Simulation summary

formula  symmetry  theory  DOS(EF) [per eV per atom]
Ta3CoB7  Cmcm  r2SCAN  0.34